Computed values

r²SCAN+rVV10 predicts that the reaction O-H* + SiMe3Cl → O-SiMe3* + HCl (first ligand exchange) on hydroxylated α-cristobalite SiO2(101) with 4.9 single silanols per nm² (in-plane supercell area 1.63 nm²) (remark: not checked against measurements) has an adsorption energy before reaction (negative if bound) of -0.56 eV, a reaction energy (from the separated reactants to the separated products) of -0.24 eV, a reaction energy (from the separated reactants to the separated products, at the best site found) of -0.30 eV, a reaction energy (from the separated reactants to the adsorbed products, before desorption) of -0.56 eV and a desorption energy of the gaseous product of 0.32 eV.
rev-vdW-DF2//r²SCAN+rVV10 predicts that the etch step (*Si)2(*SiH)Si(NH2) + H2O(g) → (*Si)2(*SiH)Si(OH) + NH3(g) (H2O replacing NH2) on Si(100)-(2×1) saturated with coadsorbed NH2 and H (one of each per dimer, NH2 in a same-side arrangement along the row) (A_cell = 1.18 nm²) (remark: not checked against measurements) has an adsorption energy before reaction (negative if bound) of -0.52 eV, a reaction energy (from the separated reactants to the separated products) of -0.41 eV, a reaction energy (from the separated reactants to the adsorbed products, before desorption) of -0.57 eV and a desorption energy of the gaseous product of 0.16 eV.